Crystal, Space group, Case, Theory, Remark, Polycrystalline shear modulus in the Voigt-Reuss-Hill approximation [GPa], E_VRH [GPa], VRH Poisson's ratio, "Speed of sound (longitudinal, polycrystalline) [km s⁻¹]", Transverse wave speed c_T in a polycrystalline solid [km s⁻¹], θ_D^el [K]
Ga3P2As, Imm2, on the lattice of In3P2As, PBEsol, doubtful, 33.03, 65.06, -0.015, 4.228, 3.012, 326.6